Simulation summary

## Zn3In in P63/mmc
r²SCAN results
density ρ: 7.285 g cm⁻³
average nearest-neighbour interatomic distance: 2.703 Å
unit-cell edge length a: 5.457 Å
unit-cell edge length c: 5.496 Å
mean distance d_avg of the 12 nearest atoms from the In site: 2.953 Å

## HfZrSbP in R3m
PET-OMat-S (machine-learned potential) results
stiffness matrix element C44: 95.84 GPa
Poisson's ratio (Hill): 0.265
aggregate compressional wave velocity V_P: 4.843 km s⁻¹
transverse sound velocity v_t of the polycrystalline aggregate: 2.737 km s⁻¹
elastic-constant Debye temperature T_D: 328.0 K

## Rb2TaNbO6 in Imm2
r²SCAN results
CBM effective mass: 0.57 m_0

## Pt2CuAl in Fm-3m
LDA results
mean density of states in a window of roughly ±0.2 eV centred on E_F: 0.448 states/eV per atom
average Fermi velocity: 6.352 10⁵ m/s
total-energy difference E − E_P4/mmm: 52.88 meV per atom

## CsInBr2 in R-3m, +2.25% biaxial strain in the (0001) plane
LAK results
computed electronic band gap: 2.90 eV

## LuMoN3 in Cmcm
PBEsol results
atomic volume: 12.7 Å³/atom

## ZnV2Te4 in C2/m
r2SCAN+rVV10 results
computed electronic band gap: 0.00 eV

## BaPdIn2 in Cmcm
HSE06 results
mean density of states in a window of roughly ±0.2 eV centred on E_F: 0.610 states/eV per atom